DFT results

Sn3Rb4Br12 (R-3) / r2SCAN+rVV10 / net magnetization: 0.0 μB per atom
Sr2Zn9Ga8 (R-3m) / r2SCAN / calculated bandgap energy: 0.0 eV
CeMg2Si2 (P4/mmm) / r2SCAN / heat of formation: -0.5 eV atom⁻¹
Mo2SnZrS6 (P6_322) / r2SCAN+rVV10 / heat of formation: -1.1 eV atom⁻¹
InMnCu2 (Fm-3m) / r2SCAN / density: 8.39 g/cm³ / atomisation energy per atom: 3.41 eV atom⁻¹ / DOS at the Fermi level: 0.34 per eV per atom; vs experiment: density 8.24 g/cm³ (Heusler)
CsSiBO4 (Pna2_1) / r2SCAN0 / calculated direct band gap: 8.32 eV / density: 4.22 g/cm³ / energy relative to competing phases: 16 meV atom⁻¹
Na5Te3 (I4/m) / HSE06 / calculated bandgap energy: 0.3 eV
La8Fe2As9 (C2/m) / r2SCAN / net magnetization: 0.0 μB per atom
CrFeKO4 (Cc) / r2SCAN+U / heat of formation: -1.9 eV atom⁻¹
PtGa2WO6 (Cmmm) / HSE06 / calculated direct band gap: 0.89 eV
YbEuPCl (R3m) / r2SCAN / density: 6.45 g/cm³ / energy relative to competing phases: 13 meV atom⁻¹ / atomisation energy per atom: 4.14 eV atom⁻¹ / DOS at the Fermi level: 0.58 per eV per atom
TlFr4IBr4 (R3m) / r2SCAN / net magnetization: 0.0 μB per atom